Computed values

## Y2Sc3Sn4 (P21/c)
r²SCAN results
distance between the nearest scandium and tin atoms: 2.90 angstrom
distance between the nearest yttrium and tin atoms: 3.06 angstrom

## Ag1 Bi6 Pt1 (R-3)
r2SCAN+rVV10 results
⟨ε2^inter⟩ (800–2500 nm): 79

## HfRuSi (P-62m)
r²SCAN results
size of the Ru NMR quadrupolar coupling CQ: 38.6 MHz
highest ν_NQR(Ru): 11.5 MHz

## Al1 Co1 F6 Fr1 (Imma)
r2SCAN+U shifted to the HSE06 gap results
photon energy at which the direct absorption coefficient reaches 1 μm⁻¹: 6.13 eV
theoretical absorption onset relative to the band gap: 0.95 eV
photon energy at which the direct absorption coefficient reaches 10 μm⁻¹: 8.79 eV
direct absorption coefficient at 589 nm: 0.00 per μm
ideal PCE at 0.5 μm absorber thickness (direct transitions only): 0.0 %

## C2H6ONCl (P21/m)
r2SCAN+rVV10 results
band-gap shift per unit pressure: -23.4 meV/GPa
theoretical dE_g/d ln V: 0.33 eV
inverse volume compressibility: 14.1 GPa

## Al1 Ni5 Se8 (F-43m)
r²SCAN results
electron occupation of the 3p subshell per aluminum atom: 1.7
electron occupation of the 3d subshell per nickel atom: 8.6
mean energy of the filled nickel 3d states measured from the Fermi level: -2.58 eV
electron occupation of the 4p subshell per selenium atom: 4.6
mean energy of the filled selenium 4p states measured from the Fermi level: -3.66 eV

## N1 Zr2 (P-3m1)
r²SCAN results
Zr 4d contribution to N(EF) in states per eV per Zr atom: 0.78
N 2p contribution to N(EF) in states per eV per N atom: 0.11

## H2 Se2 Ti1 (C2/m)
r2SCAN+rVV10 results
DOS at EF: 0.13 per eV per atom

## O9 Ti2 V4 (P-3c1)
r2SCAN+U results
band-gap shift per unit pressure: 2.0 meV/GPa
theoretical dE_g/d ln V: -0.43 eV
theoretical direct-gap volume deformation potential aV: -0.43 eV
volume scaling exponent of the magnetic moment: 0.38
inverse volume compressibility: 209 GPa

## CaMn(BO3)2 (R-3)
r2SCAN+U shifted to the HSE06 gap results
static index of refraction (electronic only): 2.02
high-frequency dielectric constant ε∞: 4.08
index of refraction at 589 nm: 2.10
long-wavelength birefringence: 0.196
birefringence at a wavelength of 589 nm: 0.235
reciprocal dispersive power: 15

## Ru3 Ta6 W1 (P21/m)
r²SCAN results
ωp: 3.44 eV
vF,rms: 4.83 ×10⁵ m/s
interconnect figure of merit ρλ: 21.5 ×10⁻¹⁶ Ω m²
ωp,min: 3.24 eV
ħω_p (max): 3.58 eV
resistivity × MFP along the best axis: 20.0 ×10⁻¹⁶ Ω m²

## Cl5 Fr2 V1 (P4/mmm)
r2SCAN+U+rVV10 results
avg. spin mag. moment per V (own + induced): 2 μB